Computed values

crystal & symmetry & system & method & remark & substitution energy E$_{sub}$ [eV] \\
\hline
monoclinic VMoAs$_{4}$ & Cm & P$_{\mathrm{As}}$ center (next to 3 As, 2 Mo and 1 V), 1 in 24 & r²SCAN+rVV10+SOC & doubtful: it includes the strain energy of another functional's geometry & -0.31 \\
BaNb4O6 & Cmmm & Cl substituting for O (4-fold site), 1 in 18 & HSE & doubtful: it includes the strain energy of another functional's geometry & 5.92 \\
tetragonal Cs$_{2}$Sr$_{2}$AsBi & P4mm & Te$_{\mathrm{Bi}}$ center, 1 in 4 & MACE-MPA-0+D3(BJ) (machine-learned potential) & - & -0.89 \\
trigonal Bi$_{2}$Te & P$\bar{3}$m1 & Sb$_{\mathrm{Bi}}$ center (site 2 of 3), 1 in 24 & SOGGA & doubtful: it includes the strain energy of another functional's geometry & 0.27 \\
alpha-MoB2 & P6/mmm & Cl substituting for B, 1 in 16 & PET-MAD-S 1.6 (machine-learned potential) & - & 3.88 \\
hexagonal Sc$_{4}$InC$_{2}$S & P$\bar{6}$m2 & Si$_{\mathrm{In}}$ center, 1 in 4 & r²SCAN & - & 0.51 \\
monoclinic TiMo$_{3}$Te$_{8}$ & Cm & I$_{\mathrm{Te}}$ center (site 1 of 4), 1 in 16 & r²SCAN+SOC & doubtful: it includes the strain energy of another functional's geometry & -0.45 \\
orthorhombic Sc$_{7}$Co$_{2}$Se$_{2}$ & Imm2 & Bi$_{\mathrm{Sc}}$ center (next to 3 Se), 1 in 21 & N12 & doubtful: it includes the strain energy of another functional's geometry & 0.67 \\
hexagonal HfAuIn & P$\bar{6}$m2 & Mg$_{\mathrm{In}}$ center, 1 in 12 & r²SCAN+SOC & doubtful: it includes the strain energy of another functional's geometry & -0.01 \\
trigonal GaAl$_{2}$PSb$_{2}$ & P3m1 & In$_{\mathrm{Al}}$ center (next to 4 Sb), 1 in 18 & GGA-PBEsol & - & 0.31 \\
fergusonite LaNbO$_{4}$ & C2/c & Y$_{\mathrm{La}}$ center, 1 in 4 & LDA & doubtful: it includes the strain energy of another functional's geometry & -0.20 \\
orthorhombic YPt$_{2}$Si & Pnma & Ge$_{\mathrm{Si}}$ center, 1 in 8 & HSE & - & 0.51 \\
trigonal Sn$_{4}$AsTe$_{7}$ & P$\bar{3}$m1 & S$_{\mathrm{Te}}$ center (site 4 of 4), 1 in 21 & HSE & doubtful: it includes the strain energy of another functional's geometry & 0.33 \\
orthorhombic Na$_{2}$PSe$_{3}$ & Cmce & N$_{\mathrm{P}}$ center, 1 in 4 & HSE & doubtful: it includes the strain energy of another functional's geometry & 3.47 \\
triclinic ordered In$_{0.75}$Ga$_{0.25}$P$_{0.25}$As$_{0.75}$ & P1 & C$_{\mathrm{As}}$ center (next to 4 In), 1 in 12 & HSE & - & 3.51 \\
tetragonal La$_{2}$Pd$_{2}$PAsO$_{2}$ & P4mm & Sn$_{\mathrm{As}}$ center, 1 in 4 & HSE & - & 0.16 \\
orthorhombic NbW$_{3}$S$_{2}$Se$_{6}$ & Imm2 & Al$_{\mathrm{W}}$ center (next to 6 Se), 1 in 6 & PET-OMAD-S (machine-learned potential) & doubtful: it includes the strain energy of another functional's geometry & 2.14 \\
monoclinic K$_{2}$BaThS$_{4}$ & P2/m & Cl$_{\mathrm{S}}$ center (next to 2 Ba, 3 K and 1 Th), 1 in 16 & GGA-PBEsol & - & 0.09 \\
orthorhombic Sr$_{2}$PdZn$_{3}$Ga$_{4}$ & C222 & Sn$_{\mathrm{Zn}}$ center (5-fold site), 1 in 9 & PET-OMAD-S (machine-learned potential) & - & -0.06 \\
C15 NbCr$_{2}$ & - & In$_{\mathrm{Nb}}$ center, 1 in 8 & rev-vdW-DF2 & doubtful: it includes the strain energy of another functional's geometry & 0.57 \\
PaO2 & Fm-3m & Nb substituting for Pa, 1 in 8 & GGA-PBEsol & - & 4.31 \\
1T-NbSe$_{2}$ & - & Sr$_{\mathrm{Nb}}$ center, 1 in 9 & HSE & doubtful: it includes the strain energy of another functional's geometry & 0.77 \\
orthorhombic ZrAuGa & Pnma & Si$_{\mathrm{Ga}}$ center, 1 in 8 & BEEF-vdW & doubtful: it includes the strain energy of another functional's geometry & -0.22 \\
stannite SnHgCu$_2$Te$_4$ & - & $\mathrm{Zn_{Cu}}$ center, sublattice concentration 1/8 & PET-OMAD-S (machine-learned potential) & - & -0.39 \\